Calculated properties

formula  system  method  remark  result
H–Rb pair (neutral atoms, isolated)  state: lowest found, energy reference: free atoms  scalar-relativistic Hartree-Fock  not checked against measurements  potential energy of interaction with the atoms 0.05 Å apart 7145.0 eV; potential energy of interaction with the atoms 0.07 Å apart 4478.9 eV; potential energy of interaction with the atoms 0.1 Å apart 2631.8 eV; potential energy of interaction with the atoms 0.125 Å apart 1836.3 eV; potential energy of interaction with the atoms 0.15 Å apart 1337.1 eV; potential energy of interaction with the atoms 0.2 Å apart 770.8 eV
an isolated pair of neutral Be and La atoms  lowest electronic state found, relative to the separate atoms  scalar-relativistic LDA  not checked against measurements  potential energy of interaction with the atoms 1.5 Å apart 5.511 eV; potential energy of interaction with the atoms 1.6 Å apart 3.552 eV; potential energy of interaction with the atoms 1.8 Å apart 1.259 eV; potential energy of interaction with the atoms 2 Å apart -0.238 eV; potential energy of interaction with the atoms 2.2 Å apart -1.046 eV; potential energy of interaction with the atoms 2.4 Å apart -1.365 eV
Mn–Xe pair (neutral atoms, isolated)  state: lowest found, energy reference: free atoms  scalar-relativistic MP2  not checked against measurements  potential energy of interaction with the atoms 1.6 Å apart 16.41 eV; potential energy of interaction with the atoms 1.8 Å apart 8.511 eV; potential energy of interaction with the atoms 2 Å apart 4.891 eV; potential energy of interaction with the atoms 2.2 Å apart 2.845 eV; potential energy of interaction with the atoms 2.4 Å apart 1.694 eV; potential energy of interaction with the atoms 2.6 Å apart 1.031 eV
an isolated pair of neutral Cu and As atoms  lowest electronic state found, relative to the separate atoms  scalar-relativistic Hartree-Fock  not checked against measurements  potential energy of interaction with the atoms 0.6 Å apart 837.7 eV; potential energy of interaction with the atoms 0.7 Å apart 483.3 eV; potential energy of interaction with the atoms 0.8 Å apart 289.1 eV; potential energy of interaction with the atoms 0.9 Å apart 169.4 eV; potential energy of interaction with the atoms 1 Å apart 100.1 eV; potential energy of interaction with the atoms 1.1 Å apart 61.15 eV
Nb–La pair (neutral atoms, isolated)  state: lowest found, energy reference: free atoms  scalar-relativistic r²SCAN  not checked against measurements  potential energy of interaction with the atoms 0.8 Å apart 632.0 eV; potential energy of interaction with the atoms 0.9 Å apart 400.1 eV; potential energy of interaction with the atoms 1 Å apart 259.6 eV
an isolated pair of neutral As and Zr atoms  lowest electronic state found, relative to the separate atoms  scalar-relativistic LDA  not checked against measurements  potential energy of interaction with the atoms 0.7 Å apart 625.4 eV; potential energy of interaction with the atoms 0.8 Å apart 378.4 eV; potential energy of interaction with the atoms 0.9 Å apart 240.1 eV; potential energy of interaction with the atoms 1 Å apart 155.7 eV; potential energy of interaction with the atoms 1.1 Å apart 101.0 eV; potential energy of interaction with the atoms 1.2 Å apart 65.14 eV
Cu–Cs pair (neutral atoms, isolated)  state: lowest found, energy reference: free atoms  scalar-relativistic r²SCAN  not checked against measurements  potential energy of interaction with the atoms 0.3 Å apart 9554.9 eV; potential energy of interaction with the atoms 0.35 Å apart 6426.4 eV; potential energy of interaction with the atoms 0.45 Å apart 3183.9 eV; potential energy of interaction with the atoms 0.5 Å apart 2275.9 eV; potential energy of interaction with the atoms 0.6 Å apart 1252.9 eV; potential energy of interaction with the atoms 0.7 Å apart 737.9 eV
an isolated pair of neutral Na atoms  lowest electronic state found, relative to the separate atoms  scalar-relativistic MP2  not checked against measurements  potential energy of interaction with the atoms 2.4 Å apart -0.164 eV; potential energy of interaction with the atoms 2.6 Å apart -0.373 eV